Simulation summary

When a free-standing (110) film of 8 cation layers cut from polar orthorhombic (Pca21) Hf0.5Zr0.5O2 (polar axis c, Hf and Zr in alternate planes, at -3% biaxial strain, bare) is calculated with r2SCAN+rVV10 (remark: not checked against measurements; it may have no barrier to the lower form; only metastable), the avg. cation Bader charge, cation layer no. 1 from surface, avg. of both faces is 2.58 e, the avg. cation Bader charge, cation layer no. 2 from surface, avg. of both faces is 2.64 e, the avg. cation Bader charge, cation layer no. 3 from surface, avg. of both faces is 2.66 e and the avg. cation Bader charge, cation layer no. 4 from surface, avg. of both faces is 2.66 e.
When a freestanding HfO2 membrane with (111) faces and 5 cation layers, derived from the polar oIII polymorph (Pca2_1) (bulk P along [001], H2O surface density of 3 per 45 Å² on each of the two faces) is calculated with r2SCAN+rVV10 (remark: not checked against measurements), the mean QTAIM charge of the cations in cation plane 1 from the surface at the positive end of the polarization is 2.66 e, the mean QTAIM charge of the cations in cation plane 2 from the surface at the positive end of the polarization is 2.66 e, the mean QTAIM charge of the cations in cation plane 3 from the surface at the positive end of the polarization is 2.66 e, the mean QTAIM charge of the cations in cation plane 4 from the surface at the positive end of the polarization is 2.66 e and the mean QTAIM charge of the cations in cation plane 5 from the surface at the positive end of the polarization is 2.67 e.
We ran r2SCAN+rVV10 on a freestanding ZrO2 membrane with (010) faces and 6 cation layers, derived from the polar oIII polymorph (Pca2_1) (polarization along c, NH substituted for O on both surfaces, 1 per surface per 27 Å² cell) (remark: not checked against measurements) and found that its avg. cation Bader charge, cation layer no. 1 from surface, avg. of both faces is 2.57 e, its avg. cation Bader charge, cation layer no. 2 from surface, avg. of both faces is 2.67 e and its avg. cation Bader charge, cation layer no. 3 from surface, avg. of both faces is 2.68 e.